First-principles data

formula	symmetry	system	functional	remark	result
Nb2Fe3Co	P63/mmc, No. 194	-	r2SCAN+rVV10	the magnetic order is undecided	maximum local moment m_max 2.57 μB; magnetisation μ0M 1.26 T; magnitude of the spin polarisation P at the Fermi energy 13 %; energy of the lowest non-ferromagnetic order relative to the ferromagnetic state 2 meV per magnetic atom
RbCd4As3	R-3m, No. 166	(0001) surface plane	DFT-r2SCAN	-	vacuum work function 1.21 eV
SrLaAl3O7	Cmm2, No. 35	-	r2SCAN+rVV10	-	net spin moment 0.00 Bohr magnetons per atom
Ba6La2Al4O15	Cc, No. 9	-	DD-RSH-CAM with spin-orbit coupling	-	calculated energy gap 6.81 eV
ordered Ga0.875Al0.125Sb	F-43m, No. 216	-	HSE06 with spin-orbit coupling where it matters, at 300 K	-	hole density-of-states effective mass (HSE06) 0.45 m₀
Mn5Ga	C2/m	(31-1) surface	DFT-r2SCAN	-	γ_surf 1.63 J m⁻²
strontium metagermanate (SrGeO3)	P-1, No. 2	-	DFT-HSE06	-	formation energy per atom -2.38 eV per atom
TmAgMo2O8	P2/c, No. 13	-	an optimally tuned hybrid	4f levels left out	calculated energy gap 3.79 eV
ordered Mg0.125Cd0.875O	P3m1, No. 156	-	DFT-r2SCAN	-	crystallographic density Dx 6.24 g/cm3; formation energy with respect to competing phases 88 meV atom⁻¹; cohesive energy 3.36 eV per atom
barium yttrium oxide (BaY2O4)	Pnma, No. 62	-	DFT-r2SCAN	-	crystallographic density Dx 5.77 g/cm3; formation energy with respect to competing phases -29 meV atom⁻¹; cohesive energy 6.67 eV per atom
Sc3Ru2Zn	P4/mmm, No. 123	interstitial oxygen	DFT-r2SCAN	-	E_bind (single O interstitial) 4.04 eV; change in cell volume induced by one extra oxygen atom 2.7 Å3; Δμ_tot of the cell upon incorporation of a single O atom 0.00 μB
KGa(SO4)2	C2/m	(001) surface	DFT-r2SCAN	-	E_vac − E_VBM 5.41 eV
VMo2O6	P42/mnm, No. 136	-	r2SCAN+rVV10	-	crystallographic density Dx 5.93 g/cm3; formation energy with respect to competing phases 29 meV atom⁻¹; cohesive energy 6.09 eV per atom
YAgS2	R3m, No. 160	-	HSE06+D3	-	formation energy per atom -1.53 eV per atom
Ba3Sn2	P43212, No. 96	-	the study of doping limits (r2SCAN, against HSE06's band edges)	-	n-type Fermi-level pinning position below the conduction band edge -0.158 eV; Fermi-level limit for hole doping, measured upward from the top of the valence band -0.32 eV
Li3GdS3	P-31m	-	DFT-r2SCAN	-	maximum local moment m_max 6.96 μB; magnetisation μ0M 0.00 T; energy of the lowest non-ferromagnetic order relative to the ferromagnetic state -2 meV per magnetic atom
LaCuZnP2	P3m1	-	DFT-r2SCAN	-	crystallographic density Dx 5.66 g/cm3; formation energy with respect to competing phases -32 meV atom⁻¹; cohesive energy 4.13 eV per atom
Er3Rh2In3	P-62m, No. 189	-	DFT-r2SCAN	-	formation energy per atom -0.80 eV per atom
Ba4Cu2Sc2O9	Fmmm, No. 69	(0 0 1) surface plane	DFT-r2SCAN	-	γ_surf 0.88 J m⁻²
CaAl3	P63/mmc, No. 194	-	DFT-r2SCAN	-	root-mean-square Fermi speed ⟨v_F²⟩^(1/2) 7.63 10⁵ m/s; plasma frequency ωp along a 5.25 eV; unscreened plasma frequency along b 5.25 eV; plasma frequency along the c axis 7.13 eV
BiB15Se16	Cm, No. 8	-	r2SCAN+D4	-	cell volume per atom 17.4 Å³/atom
manganese distannide (MnSn2)	I4/mcm, No. 140	-	DFT-r2SCAN	-	crystallographic density Dx 7.65 g/cm3; formation energy with respect to competing phases 48 meV atom⁻¹; cohesive energy 3.21 eV per atom; electronic DOS g(EF) 0.36 per eV per atom
KMoO(PO4)Cl	P4/nmm, No. 129	-	r2SCAN+U	-	calculated energy gap 2.34 eV
PbBi4S7	Cm	(201) surface	r2SCAN+rVV10	-	γ_surf 0.50 J m⁻²